Calculated properties

Task: estimate the HSE06 on r²SCAN geometries result for an O atom (bonded to 1 In and 2 Ga at 1.83 to 2.20 Å) in amorphous InGaO_x (In/Ga = 1/2) (quenched, defect-free, sample ID 4) (remark: such values missed their lab check; a learned potential made the glass).
Answer: ¹⁷O quadrupole coupling constant (C_Q) 4.50 MHz

Task: estimate the LAK on r²SCAN geometries result for an O atom (bonded to 2 In and 2 Zn; 2.84 Å from the defect) at interstitial H (charge -1; as H on metal; nearest metals In at 1.9 Å, In at 2.0 Å, In at 2.2 Å, In at 3.0 Å and Zn at 3.3 Å) in amorphous In-Zn oxide (In:Zn = 2:1) (remark: such values missed their lab check; a learned potential made the glass; usually not the lowest form at this charge; includes a lasting rearrangement of the glass).
Answer: ¹⁷O quadrupole coupling constant (C_Q) 1.84 MHz

Q: What does DFT-r2SCAN give for an O atom (bonded to 2 Ga and 1 Zn; to 2 Ga and 2 Zn without the defect; 3.73 Å from the defect) at interstitial H (charge -1; as H on metal; nearest metals In at 1.8 Å, In at 2.1 Å, Zn at 3.0 Å, In at 3.1 Å and In at 3.4 Å) in amorphous indium gallium zinc oxide with an atomic ratio of In:Ga:Zn = 4:1:1 (remark: such values missed their lab check; a learned potential made the glass; usually not the lowest form at this charge)?
A: The ¹⁷O quadrupole coupling constant (C_Q) is -4.37 MHz and the EFG asymmetry parameter η is 0.76.

Task: estimate the LAK on r²SCAN geometries result for an O atom (neighbours Zn at 1.95 Å (which has 4 O), Zn at 1.97 Å (4 O), In at 2.14 Å (5 O), In at 2.28 Å (4 O); 3.15 Å from the defect) at an O vacancy (charge 0; the missing O was bonded to 3 In and 1 Zn; nearest metals In at 2.0 Å, Zn at 2.4 Å, In at 2.5 Å, In at 2.5 Å and In at 3.0 Å) in amorphous indium gallium zinc oxide with an atomic ratio of In:Ga:Zn = 1:3:6 (remark: such values missed their lab check; a learned potential made the glass; it may ionize in a larger cell).
Answer: ¹⁷O quadrupole coupling constant (C_Q) 2.06 MHz and EFG asymmetry parameter η 0.45

Task: estimate the HSE06 on r²SCAN geometries result for an O atom (bonded to 2 In, 1 Ga and 1 Zn; to 1 In, 1 Ga and 1 Zn without the defect; 3.43 Å from the defect) at an O vacancy (charge +2; the missing O was bonded to 2 Ga and 2 Zn; nearest metals Ga at 2.1 Å, Zn at 2.2 Å, Zn at 2.4 Å, Ga at 2.4 Å and Zn at 3.2 Å) in amorphous In-Ga-Zn oxide (In:Ga:Zn = 2:1:3) (remark: such values missed their lab check; a learned potential made the glass).
Answer: ¹⁷O quadrupole coupling constant (C_Q) 3.48 MHz

Task: estimate the DFT-r2SCAN result for an O atom (bonded to 3 In and 1 Ga at 1.98 to 2.27 Å) in amorphous indium gallium zinc oxide with an atomic ratio of In:Ga:Zn = 3:1:1 (quenched, defect-free, sample ID 7) (remark: such values missed their lab check; a learned potential made the glass).
Answer: ¹⁷O quadrupole coupling constant (C_Q) 2.81 MHz and EFG asymmetry parameter η 0.32

Q: What does HSE06 on r²SCAN geometries give for an O atom (bonded to 2 Ga and 1 Zn; 1.80 Å from the defect) at an O vacancy (charge +2; the missing O was bonded to 2 Ga and 2 Zn; nearest metals Ga at 1.7 Å, Zn at 2.1 Å, Ga at 2.5 Å, Zn at 2.7 Å and Ga at 3.1 Å) in low-density non-crystalline InGaZnO$_4$ (mass density 4.75 g/cm³) (remark: such values missed their lab check; a learned potential made the glass; includes a lasting rearrangement of the glass)?
A: The ¹⁷O quadrupole coupling constant (C_Q) is 4.86 MHz.

Q: What does LAK on r²SCAN geometries give for an O atom (bonded to 1 Ga and 3 Zn; 2.88 Å from the defect) at an O vacancy holding one H (charge +1; as H on metal; the missing O was bonded to 1 In, 1 Ga and 1 Zn; nearest metals Ga at 1.7 Å, Zn at 1.8 Å, In at 2.3 Å, Zn at 3.4 Å and In at 3.5 Å) in amorphous indium gallium zinc oxide with an atomic ratio of In:Ga:Zn = 5:1:3 (remark: such values missed their lab check; a learned potential made the glass)?
A: The ¹⁷O quadrupole coupling constant (C_Q) is -3.32 MHz.